First-principles data

DFT (r2SCAN) run on substitutional Al (Ni site) at the (111) twin boundary of NiSi in the MnP structure, 0.88 solute atoms per nm² finished: minimum Al-Ni distance = 2.45 Å, minimum Al-Si distance = 2.50 Å, Δδ_n (normal expansion, relative to clean GB) = 0.04 Å